Computed values

| Formula | Space group | System | Theory | Remark | Result |
|---|---|---|---|---|---|
| single interstitial Mo atom in a-La2Si2O7 | - | net charge 0, mean of the cells | DFT-r2SCAN | a learned potential made the glass | Bader charge of Mo (at the transition state of migration) 0.57 e; net spin moment (at the transition state of migration) 4 μB; distance from Mo to its nearest atom (at the transition state of migration) 2.08 Å; strain energy of the glass (at the transition state of migration) 2.24 eV |
| Nb-Al compound NbAl3 | #139 | vacancy-mediated migration of molybdenum, from substitutional Mo on the Al sublattice plus an Al vacancy, the most stable pair having Mo on an Nb site | DFT-r2SCAN | - | Bader charge of Mo (in the lowest state) -1.66 e; magnetic moment of Mo (in the lowest state) 0 μB; relaxation volume (in the lowest state) -1.7 Å³; shortest Mo-Al distance (in the lowest state) 2.62 Å; shortest Mo-Nb distance (in the lowest state) 2.73 Å |
| fluorinated (001) surface of monoclinic HfO2 with a bridging F coverage of 7.6 nm⁻² | - | Mo atom (bonded to 6 F, and to O of the surface) of intact adsorbed MoF6, adsorbate coverage of 0.95 per nm² | r2SCAN on r2SCAN+rVV10 geometries | one of several forms of this termination; the surface is metastable, as it has a lower form; partly dissociated, with a bond stretched by over 18%; at best metastable, as a reacted form is lower | Bader charge of Mo (ground state) 3.11 e |
| AlN(0001) with its top Al layer fully capped by OH and H2O in a 3:1 ratio | - | Mo atom (bonded to 2 O and 2 Cl, and to O of the surface) of intact adsorbed MoO2Cl2, adsorbate coverage of 1.00 per nm² | r2SCAN on r2SCAN+rVV10 geometries | the slab has an unscreened polarization field; the surface is metastable, as it has a lower form | Bader charge of Mo (ground state) 2.54 e |
| clean Mo(110) | - | surface Mo atom (bonded to H and 10 Mo, and to C of the adsorbate; 0.1 Å above the adsorbate-free surface's top heavy atom; one of 2 alike) beside reacted SiH2(NEt2)2 (split into C8H21N2Si (on Mo) and H (on Mo)), adsorbate coverage of 0.65 per nm² | r2SCAN on r2SCAN+rVV10 geometries | other products may be lower | Bader charge of Mo (ground state) 0.29 e; Bader charge of Mo (with the core hole, counting its charge) -0.16 e |
| bare Si(111), with adatoms and rest atoms (2×2) | - | Mo atom (in ClMoO2; bonded to 2 O and Cl, and to Si of the surface) of reacted MoO2Cl2 (split into ClMoO2 (on Si) and Cl (on Si)), adsorbate coverage of 0.65 per nm² | r2SCAN on r2SCAN+rVV10 geometries | the real surface's full reconstruction is left out; other products may be lower | Bader charge of Mo (ground state) 1.36 e; local spin moment of Mo (ground state) 0.84 μB |
| W2N (tungsten nitride) | #141 | molybdenum diffusing interstitially | DFT-r2SCAN | - | Bader charge of Mo (at the transition state) -0.05 e; magnetic moment of Mo (at the transition state) 0 μB; relaxation volume (at the transition state) 25.1 Å³; shortest Mo-N distance (at the transition state) 2.28 Å; shortest Mo-W distance (at the transition state) 2.34 Å |